Simulation summary

At the HSE06 level, YLuTi2O6 (space group P-3m1) (remark: doubtful: a missing or small moment may come from starting with too little spin, or none) shows a magnetization M of 0.00 μB/atom. According to PBEsol+SOC, Na2CuBr4 (space group #65) has a magnetization M of 0.14 μB/atom. At the PBEsol level, NbVBr6 (space group Fm-3m) shows a magnetization M of 0.24 μB/atom. According to LDA+U, CuS2O7 (space group P-1) has a magnetization M of 0.10 μB/atom. According to HISS, β-MnO2 (+0.75% biaxial strain in the (001) plane) has a magnetization M of 0.00 μB/atom. At the r2SCAN level, Y2FeC (space group #71) (-1% biaxial strain in the (001) plane) shows a magnetization M of 0.34 μB/atom. At the OFR2 level, NiAg2Cu4 (space group #160) shows a magnetization M of 0.02 μB/atom. At the HISS level, ZrFeCo4 (space group F-43m) shows a magnetization M of 1.42 μB/atom. According to optPBE-vdW, Mn2AlB2 MAB phase (+2.4% biaxial strain in the (100) plane) has a magnetization M of 0.18 μB/atom. According to TM, Fe3Co3Pt2Ni2 (space group #99) has a magnetization M of 1.58 μB/atom. According to HSE06, Mn3GaVSe8 (space group R3m) (remark: doubtful) has a magnetization M of 0.54 μB/atom. At the PBEsol+SOC level, EuPtAl2 (space group #160) shows a magnetization M of 1.74 μB/atom. At the r2SCAN level, Cu4AlGaO7 (space group #194) shows a magnetization M of 0.31 μB/atom. At the r2SCAN level, V3GaO8 (space group #8) (spins alternating (010) planes) shows a magnetization M of 0.00 μB/atom. According to rev-vdW-DF2, Au2CoSn (space group F-43m) has a magnetization M of 0.31 μB/atom. According to PBEsol, BaV3O8 (space group #12) has a magnetization M of 0.08 μB/atom. According to PBEsol, PdPtNi6 (space group #187) (spins alternating (0001) planes) has a magnetization M of 0.01 μB/atom. At the PBEsol level, Ni2CoCuIn2 (space group #156) (+3% biaxial strain in the (0001) plane, other dimensions held) shows a magnetization M of 0.15 μB/atom. According to HSE06, FeCo2Rh (space group #119) has a magnetization M of 2.01 μB/atom. According to HSE06, CuMoO4 (space group #63) (+0.8% uniaxial strain along [100]) has a magnetization M of 0.17 μB/atom. According to HSE06, Gd2Ni8GaGe (space group #71) has a magnetization M of 1.08 μB/atom. According to PBEsol, CuMn2InS4 (space group #121) has a magnetization M of 0.00 μB/atom. According to rev-vdW-DF2, HoSBr (space group #59) (on the lattice of HoSI) has a magnetization M of 1.33 μB/atom. According to PBEsol, CrZrNbN3 (space group #107) has a magnetization M of 0.37 μB/atom. According to r2SCAN+D3(BJ), Zr2WVS8 (space group #25) has a magnetization M of 0.09 μB/atom. At the r2SCAN level, Fe3Pt2Pd (space group P4/mmm) (spins up-up-down) shows a magnetization M of 0.58 μB/atom. According to LDA, MnBi2FeO6 (space group R-3) has a magnetization M of 0.70 μB/atom. At the PBEsol level, MgMn3SeSTe2 (space group Cm) (on the lattice of MgCd3SeSTe2) shows a magnetization M of 1.88 μB/atom. According to rVV10, C10H24Cu2N4O8 (space group #2) (at 8 GPa) (remark: not the ground state) has a magnetization M of 0.00 μB/atom. At the LDA level, ZrMnPd6 (space group #123) shows a magnetization M of 0.51 μB/atom. At the rev-vdW-DF2 level, Mo2V2STe7 (space group #156) (+1% uniaxial strain along [0001], other dimensions held) shows a magnetization M of 0.13 μB/atom. At the LDA level, VMn2Si (space group P4/mmm) (-1.5% biaxial strain in the (001) plane) shows a magnetization M of 0.00 μB/atom.